r2SCAN meta-GGA run on Ag₅Y₆ (Immm) finished: Bader volume averaged over Y sites = 19.0 Å^3, Bader volume averaged over Ag sites = 33.1 Å^3
r2SCAN meta-GGA run on clathrate-II CsNa₂Si₁₇ finished: average partial charge on cesium by Bader partitioning = 0.75 e, average partial charge on sodium by Bader partitioning = 0.82 e, average partial charge on silicon by Bader partitioning = -0.14 e
r2SCAN meta-GGA run on CoNiRh (P2₁/m) finished: Co-site Vzz = 1.38 ×10²¹ V/m², ηQ(Co) = 0.36, modulus of the cobalt nuclear quadrupole coupling e²Qq/h = 14.1 MHz, highest NQR transition frequency for Co = 2.97 MHz, Ni-site Vzz = 1.20 ×10²¹ V/m², ηQ(Ni) = 0.68
r2SCAN meta-GGA run on Cs2RbScF6 (I4/m) finished: Cs-site Vzz = -3.02 ×10²¹ V/m², ηQ(Cs) = 0.00, modulus of the cesium nuclear quadrupole coupling e²Qq/h = 0.251 MHz, highest NQR transition frequency for Cs = 0.054 MHz, Rb-site Vzz = 0.27 ×10²¹ V/m², ηQ(Rb) = 0.00